Crystal  System  Functional  Remark  O 1s binding energy shift in the initial-state approximation, relative to the O mean in the pristine film [eV]  Defect-induced initial-state shift in the O 1s binding energy of the same atom [eV]
low-density amorphous InGaZnO4 (5.53 g/cm³)  O atom (bonded to 1 In, 1 Ga and 1 Zn; 2.42 Å from the defect) at an O vacancy holding two H (charge 0; as two H on metals; the missing O was bonded to 1 In and 2 Ga; nearest metals Ga at 1.6 Å, In at 2.2 Å, Ga at 2.5 Å, Zn at 2.9 Å and Ga at 3.6 Å)  DFT (r2SCAN)  not checked against measurements; a learned potential made the glass; with the core hole its sign may differ  -0.02  0.47